SrLa2Ag [P4mm], neutral Sr vacancy (V_Sr), supercell size: 32 atoms by r2SCAN meta-GGA => electronic density of states near the Fermi level (within about 0.4 eV) 1.144 states/eV per atom
La6NO5 [C2/m] by GGA-PBEsol (remark: without LO-TO splitting) => highest phonon wavenumber at q = 0 (without LO–TO splitting) 362 cm-1
Zr4InGe [P4/mcc], neutral Ge vacancy, 24-atom cell by GGA-PBEsol => electronic density of states near the Fermi level (within about 0.4 eV) 0.965 states/eV per atom
BaAg2Bi2 [P2_1/m] by GGA-PBEsol => bulk modulus B 53 GPa
CrTi2Te4 [C2/m], (110) slab, slab thickness = 3.6 Å by HISS => largest on-site spin moment 3.991 μ_B
NbWMo2 [F-43m], (110) slab, slab thickness = 9.0 Å by r²SCAN+SOC => surface formation energy 3.0 J/m²
K2YSbSe4 [P2/m], I substituting for Se (next to 1 Sb and 2 Y), 1 in 16 by GGA-PBEsol (remark: doubtful) => substitution energy E_sub 0.8 eV
BaZnIn3 [I4mm], (100) slab, slab thickness = 7.1 Å by GGA-PBEsol => electron work function 3.6 eV
MoSSe [Pmmn], sheet, 1 layer thick by DFT-LDA => electron affinity χ 4.3 eV
RhPt2Ga2 [P-3m1] by GGA-PBEsol => ΔHf -0.5 eV atom⁻¹
TaCo2Al [Fm-3m], Zn substituting for Co, 1 in 16 by GGA-PBEsol => substitution energy E_sub 1.3 eV
Zr2TiMoC4 [R3m] by DFT-LDA => electronic density of states near the Fermi level (within about 0.4 eV) 0.302 states/eV per atom
HfIrCuAl [F-43m], (110) slab, slab thickness = 8.8 Å by r2SCAN meta-GGA => surface formation energy 1.8 J/m²
Sr2Pt4AlGe3 [P-4m2], neutral Ge vacancy (V_Ge) (5-fold site), 30 atoms per supercell, pure elements as reference by PET-MAD-S 1.6 (machine-learned potential) => defect formation energy 1.6 eV
LaRhNiSnSb [P4/nmm], (100) surface, 6.6 Å film by SG4 (remark: doubtful) => electronic density of states near the Fermi level (within about 0.2 eV) 0.812 states/eV per atom
Co8P8Te5Se3 [P1] by r2SCAN meta-GGA => orientationally averaged effective hole mass (harmonic average) 0.490 m_0, VRH shear modulus G 101.0 GPa, Hill Young's modulus EH 238.5 GPa, CoPSe–CoPTe mixing energy (Pbca endmembers as reference) 20.17 meV atom⁻¹, Poisson's ratio (Voigt–Reuss–Hill average) 0.181, vL (polycrystal) 6.154 km/s